{"formula": "ScGa2In3N6", "sg": "#8", "xc": "DFT (PBEsol)", "mean distance from the In site to its 4 nearest neighbours [Å]": 2.145}
{"formula": "NaAgCl2", "sg": "P-3m1", "xc": "PET-OMat-S (machine-learned potential)", "shear modulus (Hill average) [GPa]": 9.44, "Young's modulus (Hill average) [GPa]": 25.72, "highest zone-centre vibration of the computed cell [cm⁻¹]": 228.8, "energy relative to the P3m1 order [meV/atom]": -2.301}